First-principles data

Formula, Space group, Case, Method, Calculated minimum direct energy gap [eV]
zirconium nitride bromide, Pmmn, in the ZrNI lattice, PBE0@PBE, 3.724